Calculated properties

| Crystal | Symmetry | System | Method | Energy of formation [eV per atom] | measured |
|---|---|---|---|---|---|
| Cs3RbCaCr3Br6Cl6 | R-3 | - | r²SCAN+rVV10 | -1.9 | - |
| tetragonal selenium dibromide | P42/mnm | - | DFT-r2SCAN | 0.0 | - |
| rhombohedral ZrTi2NbVN5 | R3m | treated as non-magnetic | DFT-r2SCAN | -1.6 | - |
| tetragonal Zr3CoZn | P4/mmm | - | DFT-r2SCAN | -0.2 | - |
| hexagonal BaCu | P63/mmc | - | DFT-r2SCAN | 0.0 | - |
| cubic Co2HfIn | Fm-3m | - | DFT-r2SCAN | -0.3 | - |
| rhombohedral Li2BaGa2Ge2 | R-3m | - | DFT-r2SCAN | -0.5 | - |
| Sb2Te3 | R-3m | - | vdW-DF3-opt2 | -0.1 | Sb2Te3 (rhombohedral, R-3m): formation enthalpy -56.5 kJ/mol (298 K) |
| trigonal LiHoCdP2 | P3m1 | - | DFT-r2SCAN | -1.1 | - |
| TiTa3N6 | Cm | - | DFT-r2SCAN | -1.4 | - |
| KCuFeO2F2 | P4/nmm | - | r²SCAN+U | -1.9 | - |
| trigonal Co2NbMoS6 | P3m1 | - | r²SCAN+rVV10 | -0.8 | - |
| rhombohedral Ca3ScAlSb4 | R3c | - | r²SCAN+rVV10 | -1.0 | - |
| orthorhombic Sc2Mn3Fe | Cmcm | - | DFT-r2SCAN | -0.1 | - |
| Cu5O4F | P1 | - | r²SCAN+rVV10 | -0.9 | - |
| hexagonal Cr8Ga4CN3 | P63/mmc | - | DFT-r2SCAN | -0.4 | - |
| Y2CuFeO5 | Pnma | - | r²SCAN+U | -2.8 | - |
| monoclinic KZn2Po2 | P2/c | - | DFT-r2SCAN | -0.5 | - |
| tetragonal MnCo2Ga4 | P4/mmm | - | DFT-r2SCAN | -0.2 | - |
| Mn7SiO16 | Immm | - | r²SCAN+U | -2.0 | - |
| trigonal Cs3CoFe3O8 | P3m1 | - | DFT-HSE06 | -1.6 | - |
| trigonal NiSi3 | P-3m1 | - | DFT-r2SCAN | -0.3 | - |
| trigonal Al5N4 | P-3m1 | - | DFT-r2SCAN | -1.1 | - |
| Ti2VTeSe4 | P-1 | - | r²SCAN+rVV10 | -1.1 | - |